First-principles data

tetragonal Hf2Au2In in P4_2/mnm was studied in SOGGA11, where its average volume per atom equals 20.3 Å3/atom.